Calculated properties

Q: What does DFT-LDA give for Al2CS in I-42d?
A: The enthalpy of formation is -0.66 eV/atom.

Q: What does HSE06 hybrid DFT give for Au4BiIn2Sb in Fmmm (remark: doubtful: it relaxed to a cell whose proportions differ from the given one's by over 8%)?
A: The volume is 23.7 A^3/atom.